Simulation summary

Calculations on hexagonal-diamond germanium (+2% axial strain in the [1-100] direction) with MACE-MPA-0 (machine-learned potential) yield an energy relative to the unstrained structure of 3.435 meV atom⁻¹ and a uniaxial stress (+ tensile, − compressive) of 2.317 GPa. With PET-MAD-S 1.6 (machine-learned potential), we obtain for Cs<sub>2</sub>AuAs (Cmcm) (under biaxial strain of +1.5% in the (001) plane, other dimensions fixed) an energy relative to the unstrained structure of 2.311 meV atom⁻¹ and an average in-plane normal stress (+ tensile, − compressive) of 0.629 GPa.